HSE06 gives NaAu3Co4O8 in Imm2 an average distance from Na to its 2 nearest neighbors of 2.109 angstrom.